Simulation summary

| compound | symmetry | method | Fermi-level density of states [per eV per atom] |
|---|---|---|---|
| LaMg₃Rh₄ | P4/mmm | DFT-r2SCAN | 0.55 |
| Mg4NiZn3 | P4/mmm | DFT-r2SCAN | 0.33 |
| MgAgAu₄Al₂ | R3̄m | DFT-r2SCAN | 0.25 |
| V2FeNi9 | P4/mmm | DFT-r2SCAN | 0.69 |
| WFeNiIr | I4̄m2 | DFT-r2SCAN | 0.48 |
| RuRh5B4 | C2/m | DFT-r2SCAN | 0.57 |
| Y₃Rh₂Pt | P4/mmm | DFT-r2SCAN | 0.52 |
| TaSe₄At | P1̄ | r2SCAN+rVV10 | 0.24 |